Calculations on the band of the bend of SiH bonded to three C (6 modes per cell) beside the reacting site before the step SiH4(g) → SiH3* + H* (at two bonded surface atoms (bare Si and bare C)) on otherwise H-passivated (11-20) surface of 4H-SiC (cell covering 1.1 square nanometres) with DFT-PBEsol (remark: less sure, as it couples to atoms that were held) yield a harmonic freq. (intensity-weighted avg.) of 753 1/cm.